Simulation summary

| crystal | symmetry | system | functional | result | measured |
|---|---|---|---|---|---|
| zincite (ZnO) | - | -1% uniaxial strain along [1-100] | HISS | calculated minimum vertical band gap 3.461 eV; strain energy E<sub>s</sub> 0.522 meV atom⁻¹; σ (uniaxial, tension positive) -1.411 GPa | unstrained ZnO (wurtzite, P63mc): band gap 3.2 eV |
| KRhS2 | P-3m1 | - | HSE06 | calculated minimum vertical band gap 2.511 eV | - |
| trigonal ScTlSnBr<sub>6</sub> | No. 149 | +0.75% uniaxial strain along [1-100] | HSE06 | calculated minimum vertical band gap 3.653 eV | - |
| monoclinic Li<sub>2</sub>TlAlSe<sub>2</sub>S<sub>2</sub> | No. 5 | - | r²SCAN0 | calculated minimum vertical band gap 3.070 eV | - |